DFT-PBEsol predicts that Ni₄CaB [P6/mmm] (geometry optimized at the r²SCAN level) has a ρ₀λ product along a (constant mean free path approximation) of 17.0 ×10⁻¹⁶ Ω m², a ρ₀λ product along c (constant mean free path approximation) of 17.4 ×10⁻¹⁶ Ω m² and a ρ·λ (constant-MFP model, with ρ taken as 3/Tr σ) of 17.1 ×10⁻¹⁶ Ω m².

a collision-limit estimate on PBE0-D3(BJ) gives the gas-phase reaction Zr(NiPr2)4 → Zr(NiPr2)3 + NiPr2 (remark: not checked against measurements; the functionals disagree widely) a log10 of the upper-bound first-order rate constant (s⁻¹) in the high-pressure limit at 200 °C of -13.0, a log10 of the upper-bound first-order rate constant (s⁻¹) in the high-pressure limit at 300 °C of -6.9 and a log10 of the upper-bound first-order rate constant (s⁻¹) in the high-pressure limit at 400 °C of -2.7.

ωB97M-V//ωB97X-D3(BJ) gives the gas-phase dissociative ionization e⁻ + ZrF4(AsH3) → ZrF4⁺ + AsH3 + 2 e⁻ (remark: not checked against measurements) a 0 K thermochemical threshold energy of 14.09 eV.

r2SCAN+rVV10 predicts that the reaction [C2H5O]* + HfI4 → I* + [C2H5O]HfI3 at a full inhibitor layer of ethanol (bound by EtOH → C2H5O* + ½ H2; 6.7 per nm²), less one molecule per cell, on bare W(110) (1.48 nm² cell) (remark: not checked against measurements; the reference layer relaxed to a lower form; the separated products may be too high) has an overall reaction energy, separated reactants to separated products of -1.17 eV.